First-principles data

Cs5CuSb2 [R-3m]; TPSS (remark: doubtful: it includes the strain energy of another functional's geometry); formation energy: -0.34 eV atom⁻¹
Ir8Ti [No. 139]; LDA (remark: doubtful: it includes the strain energy of another functional's geometry); formation energy: -0.26 eV atom⁻¹
GeO [No. 29]; SevenNet-0 (machine-learned potential) (remark: doubtful: it includes the strain energy of another functional's geometry); formation energy: -1.26 eV atom⁻¹; vs measured: GeO (phase not stated): formation enthalpy = -1.36 eV/atom (298.15 K, brown form)
NiCu2Al [I4/mmm]; HSE; formation energy: -0.26 eV atom⁻¹
Ag2Cu4NiZn [No. 123]; GGA-PBEsol; formation energy: 0.05 eV atom⁻¹
post-perovskite CaO3Sn; LDA (remark: doubtful: it includes the strain energy of another functional's geometry); formation energy: -2.68 eV atom⁻¹
In5NAsP2Sb [Pm]; r²SCAN (remark: doubtful: it includes the strain energy of another functional's geometry); formation energy: -0.12 eV atom⁻¹
Co3La4NiO10 [No. 2]; r²SCAN; formation energy: -2.52 eV atom⁻¹
Li3NaO4Pt [No. 8]; r²SCAN; formation energy: -1.45 eV atom⁻¹
O3PtSe [No. 11]; r2SCAN+rVV10; formation energy: -0.65 eV atom⁻¹
AgAu3Sn3 [No. 148]; r²SCAN; formation energy: -0.06 eV atom⁻¹
AgGaP2S2Se4 [No. 5]; r²SCAN (remark: doubtful: it includes the strain energy of another functional's geometry); formation energy: -0.32 eV atom⁻¹
NbWSSe3 [Pmn21]; HSE06+D3(BJ) (remark: doubtful: it includes the strain energy of another functional's geometry); formation energy: -0.86 eV atom⁻¹
In2S2SeSi [No. 2], freestanding sheet, 1 layer; rVV10; formation energy: -0.42 eV atom⁻¹
Cs2Cd2SPo2 [C2/m]; PET-MAD-S 1.6 (machine-learned potential); formation energy: -0.92 eV atom⁻¹
Sc3CuZn3Si2 [P-62m]; r2SCAN+D3(BJ); formation energy: -0.66 eV atom⁻¹
Cd3MgS2Se2Te4Zn4 [No. 1]; r²SCAN; formation energy: -0.75 eV atom⁻¹
AgAuCs2F6 [No. 139]; HSE; formation energy: -1.87 eV atom⁻¹
ZrTi2AgN [P4/mmm]; LDA (remark: doubtful: it includes the strain energy of another functional's geometry); formation energy: -0.96 eV atom⁻¹
Co2MnTa [No. 225]; MACE-MPA-0 (machine-learned potential); formation energy: -0.17 eV atom⁻¹
As2BaCuMg [No. 119]; mBEEF (remark: doubtful: it includes the strain energy of another functional's geometry); formation energy: -0.77 eV atom⁻¹
AuCuHfTi [No. 99]; GGA-PBEsol; formation energy: -0.34 eV atom⁻¹
AgPd8Zn2 [No. 12]; optPBE-vdW (remark: doubtful: it includes the strain energy of another functional's geometry); formation energy: -0.23 eV atom⁻¹
N2Nb3TaZr2 [No. 74]; PET-OMat-S (machine-learned potential); formation energy: -0.87 eV atom⁻¹
Bi3SbSc4 [No. 13]; HSE (remark: doubtful: it includes the strain energy of another functional's geometry); formation energy: -0.93 eV atom⁻¹
BiNbTi6 [No. 38]; vdW-DF3-opt2; formation energy: -0.04 eV atom⁻¹
Co2Fe3Si3 [No. 65]; PET-OMat-S (machine-learned potential); formation energy: -0.43 eV atom⁻¹
GeSSe9Sn4 [No. 8]; r2SCAN+D3(BJ)+SOC (remark: doubtful: it includes the strain energy of another functional's geometry); formation energy: -0.39 eV atom⁻¹
SrCo5P2 [Immm]; HSE; formation energy: -0.04 eV atom⁻¹
MoTa3W2 [No. 10]; optB88-vdW (remark: doubtful: it includes the strain energy of another functional's geometry); formation energy: -0.06 eV atom⁻¹
CaInZn [No. 189]; MACE-MPA-0 (machine-learned potential); formation energy: -0.30 eV atom⁻¹
Al4Cu4S4Se3Te [No. 1]; r²SCAN; formation energy: -0.81 eV atom⁻¹